First-principles data

r²SCAN gives Ca5MgCu2 (Immm) a bulk resistivity times mean free path along the axis where the product is largest of 25.0 ×10⁻¹⁶ Ω m².
r²SCAN gives CaLaAl (C2/m) a bulk resistivity times mean free path along the axis where the product is largest of 80.2 ×10⁻¹⁶ Ω m².